Computed values

a 4-layer stack of MoSi2N4 in AbBcBbA BcCaCcB CaAbAaC AbBcBbA stacking, sites lettered from the bottom, anions in capitals
functional: LDA
remark: not checked against measurements; the LDA lacks long-range dispersion
per-interface interlayer cohesive energy: 9.08 meV/Å^2

beta-Si₃N₄ (space group No. 176), substitutional chromium impurity at the silicon site (Cr_Si), charge -2, spin 2, about Cs symmetry, nucleus: N with 2 Si at 1.64 Å and 1 Cr at 2.00 Å, 2.0 Å from the atom with the most spin, mean of 2 alike
functional: HSE06
isotropic hyperfine parameter A_iso of ¹⁴N: -1.27 MHz
axial part b of the ¹⁴N hyperfine interaction (A∥ = a_iso + 2b): -0.26 MHz
¹⁴N nuclear quadrupole coupling constant: 1.17 MHz
asymmetry parameter η: 0.18
spin density integrated over the atom's Voronoi cell: 0.062 electrons
PAW-sphere s spin population of the atom: -0.002 electrons

gas-phase reaction CH2CHCHCCH2 → CH2CHCHCCH + H
functional: CCSD(T)//PBE0-D3(BJ)
reaction enthalpy ΔrH at T = 298 K: 350.2 kJ mol⁻¹

hydroxylated (001) face of anatase-phase TiO₂ bearing 4.7 terminal OH groups per square nanometer, F atom (bonded to 2 Ti of the surface) of reacted MoF6 (split into F5MoO (with O from the slab, on Ti) and F (on Ti)), adsorbed at a surface density of 0.78 × 10¹⁴ per cm²
functional: HSE06 ΔSCF on r2SCAN+rVV10 geometries
remark: not checked against measurements; the real surface's full reconstruction is left out; other products may be lower
F 1s XPS chemical shift referenced to the F atom bonded to Mo in the free MoF₆ molecule: -2.77 eV

CH2 adsorbed on Si0.5Ge0.5(100)-(2×1), with one H on each dimer atom, coverage 0.82 per nm², intact
functional: r2SCAN+rVV10
remark: one random arrangement of the alloy; at best metastable, as a reacted form is lower in r2SCAN+rVV10; a bond of the surface opens
net Bader charge of the adsorbate: -1.03 e
vacuum-level change caused by the adsorbate: -0.12 eV
adsorbate magnetic moment, Hirshfeld spin analysis, magnitude: 0.00 μ_B

atomic C adsorbate on the NbSi₂(101̄2) surface with Si termination
functional: rev-vdW-DF2
remark: this method missed its lab check
formation energy with CH₄(g) and H₂(g) as reference states: 1.77 eV

the reaction H2O* + I* → HI* + OH* on Si-terminated CoSi2(111)
functional: rev-vdW-DF2
remark: not checked against measurements
reaction energy relative to isolated adsorbed species, without coadsorbate interactions: 0.74 eV

In ad-cluster of 5 atoms on W(110), unreacted on the surface
functional: r2SCAN+rVV10
remark: this method missed its lab check
energy of the heaped or upright form less the flat-lying form: 0.96 eV

a-InGaZnO (In:Ga:Zn = 1:2:1), O atom (bonded to 1 In, 2 Ga and 1 Zn; 3.53 Å from the defect) at interstitial H (charge -1; as a hydroxyl; nearest metals Ga at 2.5 Å, Ga at 2.6 Å, Ga at 2.9 Å, Ga at 3.0 Å and Zn at 3.2 Å)
functional: r²SCAN
remark: such values missed their lab check; a learned potential made the glass; metals trap two of the electrons, and in HSE06 such forms are almost never as stable as charge +1
C_Q (e²qQ/h) of ¹⁷O: -2.57 MHz
electric field gradient asymmetry parameter: 0.21

bare WC(0001), ending in W, MoOCl4 adsorbed, cell footprint 0.88 nm², gas pressure set to 10 Pa
functional: transition-state theory on r2SCAN+rVV10
remark: not checked against measurements
lg θeq for molecular adsorption at 250 °C, with no reactions considered: 0.0

GaN(112̄0) clean surface, reaction Zn (adatom) + Ga (top layer) → Zn (top layer) + Ga (adatom) (an adatom's exchange into the top layer), surface supercell of 1.14 nm²
functional: r2SCAN+rVV10
remark: not checked against measurements
energy of the products relative to the reactants: 0.37 eV
reaction energy to the product, at the best site found: 0.30 eV

interstitial N₂ molecule in amorphous In-Ga-Zn oxide (In:Ga:Zn = 2:1:3), located by a void, where at net charge 0 it sits as N₂ in molecular form, one N free of metal bonds and the other forming a 2.48 Å Zn–N bond, electron chemical potential at the CBM, referred to gaseous N₂
functional: HSE06 (relaxed in HSE06)
remark: a learned potential made the glass; not checked against measurements; without dispersion; one site in one model
defect formation energy, q = 0: 1.63 eV

the reaction Ru(PhEt)(chd)* → Ru(cyclo[C(CH2CH2)CHCHCHCHCH])(chd)* + H* on Ru(10-15), PhEt: ethylbenzene, chd: 1,3-cyclohexadiene
functional: RPBE//rev-vdW-DF2
remark: this method puts whole depositions too far uphill; a bond is so stretched that an adsorbate may be little more than its pieces
reaction energy relative to isolated adsorbed species, without coadsorbate interactions: 0.42 eV

the gas-phase dissociation InCl2(NMe3)⁺ → InCl(NMe3)⁺ + Cl
functional: ωB97M-V//ωB97X-D3(BJ)
remark: not checked against measurements
0 K dissociation energy: 3.52 eV

H-occupied O vacancy in amorphous Ga-Zn oxide with Ga:Zn = 1:1, site mean
functional: r2SCAN + transition-state theory
remark: a learned potential made the glass; not checked against measurements
log10 of the jump rate in Hz at 100 °C, lowest-barrier H hop between metal neighbours, charge state +1: -11.2
log10 of the jump rate in Hz at 250 °C, lowest-barrier H hop between metal neighbours, charge state +1: -4.2
log10 of the jump rate in Hz at 400 °C, lowest-barrier H hop between metal neighbours, charge state +1: -0.3

gas-phase reaction SiEt(OMe)3 → SiEt(OMe)2 + OMe
functional: PBE0-D3(BJ)
interatomic distance from silicon to the oxygen atom of the leaving ligand in the reactant: 1.642 Å
Wiberg-Mayer bond order to the leaving group (total): 0.75
inverse compliance constant of the breaking bond: 454 N/m
Bader charge of the leaving ligand in the reactant: -0.83 e
ΔE_elec for dissociation into unrelaxed fragments: 502 kJ mol⁻¹